{"formula": "SnMoTe4", "sg": "P-6m2", "case": "neutral antisite Sn on the Te sublattice (next to 3 Sn), 24-atom cell, from the pure elements", "xc": "HSE06 hybrid DFT", "remark": "doubtful: it includes the strain energy of another functional's geometry", "energy of formation [eV]": -0.36}
{"formula": "Hf3S2Se3Te", "sg": "Cm", "case": "neutral antisite Te on the S sublattice (site 2 of 2), 27-atom cell, from the pure elements", "xc": "HSE06+D3(BJ)", "remark": "doubtful: it includes the strain energy of another functional's geometry", "energy of formation [eV]": 1.24}
{"formula": "Pd3CuO6", "sg": "R3", "case": "neutral Cu vacancy, 40-atom cell, from the pure elements", "xc": "BEEF-vdW", "remark": "doubtful: it includes the strain energy of another functional's geometry", "energy of formation [eV]": 1.12}
{"formula": "Cs2TlCl5", "sg": "I4mm", "case": "neutral Tl vacancy, 32-atom cell, from the pure elements", "xc": "HSE06 hybrid DFT", "remark": "doubtful: it includes the strain energy of another functional's geometry", "energy of formation [eV]": 4.49}
{"formula": "HfPtNi4", "sg": "F-43m", "case": "neutral Hf vacancy, 24-atom cell, from the pure elements", "xc": "DFT (PBEsol)", "energy of formation [eV]": 6.33}
{"formula": "In3GaPSb3", "sg": "R3m", "case": "neutral Sb vacancy (next to 1 Ga and 3 In), 32-atom cell, from the pure elements", "xc": "r2SCAN+SOC", "remark": "doubtful: it includes the strain energy of another functional's geometry", "energy of formation [eV]": 2.19}
{"formula": "MoRu4Al3", "sg": "I4/mmm", "case": "neutral Mo vacancy, 32-atom cell, from the pure elements", "xc": "DFT (PBEsol)", "remark": "doubtful", "energy of formation [eV]": 3.90}
{"formula": "Au3Cu5Sn8", "sg": "P-3m1", "case": "neutral antisite Au on the Sn sublattice (site 4 of 4), 48-atom cell, from the pure elements", "xc": "r2SCAN meta-GGA", "energy of formation [eV]": 0.18}